{"compound": "gas-phase reaction PMe2(SiH3) → PMe2 + SiH3", "method": "a collision-limit estimate on ωB97M-V//PBE0-D3(BJ)", "remark": "not checked against measurements", "log10 of the upper limit to the high-pressure-limit rate constant (s⁻¹) at 200 °C": -13.7, "log10 of the upper limit to the high-pressure-limit rate constant (s⁻¹) at 300 °C": -8.1, "log10 of the upper limit to the high-pressure-limit rate constant (s⁻¹) at 400 °C": -4.3}
{"compound": "Si₃Ge (space group P-4m2) with 12.5% of the Ge atoms replaced by Bi (1.5×10²¹ cm⁻³)", "system": "ordered alloy, periodic array of neutral dopants, at the undoped r2SCAN lattice, no spin-orbit coupling", "method": "TASK on r2SCAN geometries", "remark": "the same calculation in HSE06 missed its lab check; the sampled k-points may miss some valleys", "electron conductivity effective mass [m_e]": 0.434, "bare plasma energy [eV]": 2.19}
{"compound": "amorphous oxide with a metal composition of In:Ga:Zn = 1:2:1", "system": "Ga atom (bonded to 4 O; 3.93 Å from the defect) at interstitial H (charge -1; as H on metal; nearest metals Zn at 1.7 Å, In at 2.0 Å, In at 2.6 Å, Zn at 3.0 Å and Ga at 3.1 Å)", "method": "DFT (r2SCAN)", "remark": "such values missed their lab check; a learned potential made the glass; usually not the lowest form at this charge", "⁷¹Ga QCC (C_Q) [MHz]": 20.5, "η (EFG)": 0.35}
{"compound": "the aqueous cleavage of the W-O bond of WO2(OH)-OWO2OH (a cluster model of WO3) by Cl⁻", "system": "3 further explicit waters, etchant at 1 mol/L, a path on which the metal first binds the new group", "method": "ωB97M-V/C-PCM//B3LYP-D4", "remark": "this method missed its lab check; includes the metal's uptake of water; the metal may hold too few waters; forms with a further bridge, which can be much lower, were left out", "ΔG of the reactant complex vs. separated reactants (25 °C) [kJ/mol]": -19.2, "Gibbs free energy of the first transition state (W-Cl bond formation) relative to the separated reactants at 25 °C [kJ/mol]": -13.7, "relative free energy ΔG of IM1 at 25 °C (bond still intact, new ligand other than water at the metal centre, separated reactants taken as zero) [kJ/mol]": -64.3, "ΔG of TS2 vs. separated reactants (H transfer, 25 °C) [kJ/mol]": -18.3, "relative free energy of the bond-intact second intermediate bearing a new non-aqua ligand on the metal (25 °C, sum of isolated reactants set to zero) [kJ/mol]": -26.0, "Gibbs free energy of TS3 (W-O bond cleavage) relative to the separated reactants at 25 °C [kJ/mol]": -10.0}
{"compound": "Al(ads) on Al₃Sc(111), mixed Al–Sc termination", "system": "1.16 nm² cell", "method": "rev-vdW-DF2", "remark": "lies above a mixture of thinner and denser layers in rev-vdW-DF2", "work function Φ at 3.4 nm⁻² [eV]": 4.30, "adsorbate Bader charge, averaged over the adlayer, at 3.4 adsorbates/nm² [e]": 0.05, "work function Φ at 5.2 nm⁻² [eV]": 4.26, "adsorbate Bader charge, averaged over the adlayer, at 5.2 adsorbates/nm² [e]": -0.06, "work function Φ at 6.9 nm⁻² [eV]": 4.18, "adsorbate Bader charge, averaged over the adlayer, at 6.9 adsorbates/nm² [e]": -0.08}
{"compound": "SiN(CH₃)₂ adspecies on the Si termination of C54 TiSi₂(111)", "method": "rev-vdW-DF2", "remark": "this method missed its lab check", "E_form using CH₄, NH₃, SiH₄ and H₂ gases as references [eV]": 1.15}
{"compound": "ScSi (scandium monosilicide)", "space_group": "Cmcm", "system": "substitutional Sc on the Si sublattice paired with a single Si vacancy", "method": "RPBE", "remark": "the same calculation in r2SCAN missed its lab check on diffusion in compounds", "effective formation energy at 300 °C and exact stoichiometry [eV]": 4.70}
{"compound": "hydrogen-doped In₂O₃ (Ia-3) with [H_O] = 1.9×10²¹ cm⁻³ (4.17% of that sublattice)", "system": "periodic array of neutral dopants, at the undoped r2SCAN lattice, no spin-orbit coupling", "method": "DFT (r2SCAN)", "remark": "the same calculation in HSE06 missed its lab check", "Moss–Burstein shift from rigid-band filling of the pure host to the same electron concentration [eV]": 1.716, "optical effective mass for the same electron doping modeled by a rigid Fermi-level shift in the undoped host [m_e]": 0.463, "rigid-band unscreened plasma energy of the pristine host at equal electron density [eV]": 2.38}
{"compound": "amorphous oxide with a metal composition of In:Ga:Zn = 3:1:1", "system": "12 O atoms (those within 4 Å of the defect) at an O vacancy (charge 0; the missing O was bonded to 2 In and 1 Ga; nearest metals Ga at 1.6 Å, In at 1.9 Å, In at 2.6 Å, In at 3.5 Å and In at 3.7 Å)", "method": "DFT (r2SCAN)", "remark": "not checked against measurements; a learned potential made the glass; it may ionize in a larger cell", "initial-state contribution to the mean oxygen 1s binding-energy shift from the same atoms in the absence of the defect [eV]": -0.02}
{"compound": "LiRuGa₂", "space_group": "Fm3̄m", "system": "(001) top surface, current in that plane and perpendicular to [110], single crystal with fully diffuse surfaces", "method": "r2SCAN + a Boltzmann size-effect model", "remark": "not checked against measurements; its bulk resistivity comes from a calculation that missed its lab check", "resistivity at 295 K for a film thickness of 5 nm [μΩ cm]": 32.9, "resistivity at 295 K for a film thickness of 10 nm [μΩ cm]": 27.9, "resistivity at 295 K for a film thickness of 20 nm [μΩ cm]": 25.4}
{"compound": "gas-phase reaction IrCp(CO)(CNMe) → IrCp(CNMe) + CO", "system": "CNMe: methyl isocyanide", "method": "ωB97M-V//PBE0-D3(BJ)", "remark": "not checked against measurements; a ground state's spin is unsure", "reaction enthalpy for bond cleavage at 298 K [kJ/mol]": 273.3, "ΔG_r at 298 K and 1 bar [kJ/mol]": 220, "ΔG_r at 500 K and 1 bar [kJ/mol]": 183, "ΔG_r at 700 K and 1 bar [kJ/mol]": 147}
{"compound": "amorphous In-Ga-Zn oxide (In:Ga:Zn = 1:1:2)", "system": "O atom (neighbours Zn at 1.83 Å (which has 3 O), Ga at 1.85 Å (4 O), Zn at 1.95 Å (5 O); 3.48 Å from the defect) at an O vacancy (charge +2; the missing O was bonded to 1 Ga and 2 Zn; nearest metals Zn at 2.4 Å, Zn at 2.5 Å, Ga at 3.0 Å, Zn at 3.6 Å and Zn at 3.6 Å)", "method": "HSE06 on r2SCAN geometries", "remark": "such values missed their lab check; a learned potential made the glass", "¹⁷O NMR quadrupolar coupling parameter C_Q [MHz]": 4.48, "η (EFG)": 0.63}
{"compound": "Si(OSiH₃)₃-OH + 2 HF reaction (aqueous, Si-O cleavage, SiO₂ cluster model)", "system": "3 further explicit waters, etchant at 1 mol/L, its parts already together, an alternative to the lowest path found, associative path", "method": "r2SCAN-D4/SMD//B3LYP-D4", "remark": "this method missed its lab check", "Δ‡G at 25 °C (greatest increase from the reactants or any preceding local minimum) [kJ/mol]": 60.8}
{"compound": "amorphous InGaZnO4", "system": "O atom (bonded to 1 In, 1 Ga and 1 Zn; 3.45 Å from the defect) at interstitial H (charge -1; as a hydroxyl; nearest metals Ga at 2.5 Å, Ga at 2.5 Å, Ga at 2.8 Å, Ga at 2.9 Å and In at 3.0 Å)", "method": "DFT (r2SCAN)", "remark": "such values missed their lab check; a learned potential made the glass; metals trap two of the electrons, and in HSE06 such forms are almost never as stable as charge +1; includes a lasting rearrangement of the glass", "¹⁷O NMR quadrupolar coupling parameter C_Q [MHz]": 5.20, "η (EFG)": 0.23}
{"compound": "monoclinic ZrO2", "space_group": "P21/c", "system": "Pd on Zr's site", "method": "hybrid DFT (HSE06)", "remark": "a charge may not be stable", "zero-phonon line (ZPL) for electron capture at q = -1 [eV]": 2.90, "Franck–Condon relaxation energy on electron trapping by the -1 charge state [eV]": 1.89, "mean phonon energy ħω for electron capture at q = -1 [meV]": 44, "classical NMP barrier (e⁻ capture, initial charge state -1) [eV]": 0.14, "emission peak energy for radiative electron capture in charge state -1 [eV]": 1.01, "spectral width of the emission at room temperature (e⁻ capture, initial q = -1) [eV]": 0.82}
{"compound": "(1̄11)-oriented monoclinic HfO₂ after surface hydroxylation (2.3 × 10¹⁴ terminal and 2.3 × 10¹⁴ bridging OH groups/cm²)", "system": "surface O atom (bonded to 2 H and Hf; donating an H bond to O; 0.1 Å above the adsorbate-free surface's top heavy atom) beside reacted MeSO3H (split into CH3O3S (on Hf) and H (on O)), coverage 0.76 per nm²", "method": "r2SCAN+rVV10", "remark": "other products may be lower", "minimum O–H bond length [angstrom]": 0.97, "longest O–H bond [angstrom]": 1.00, "bond length d(O-Hf) [angstrom]": 2.26, "d(H···O) of the donated H-bond [angstrom]": 1.69}